First-principles data

With r²SCAN (on a learned potential's structure, mesh ang: 24), we obtain for the clean Mo Σ3(111) GB a boundary energy of 2.114 J/m².